Calculated properties

When the (001) surface of CsTmZnTe3 (space group Cmcm) (ending in half a plane of CsZnTe over Te, from the bulk band edges) is calculated with r²SCAN+rVV10 (remark: 4f levels left out), the electron affinity is 2.76 eV. When the Zn self-interstitial in monoclinic HgZn2Se3 (space group Cc) (in the growth that favours it most) is calculated with r²SCAN+rVV10 with HSE06 band edges (remark: further charges may be stable), the formation energy with Fermi level at valence band top (charge +2) is 0.08 eV, the formation energy with Fermi level at valence band top (charge +1) is 1.49 eV and the formation energy with Fermi level at valence band top (charge 0) is 2.92 eV.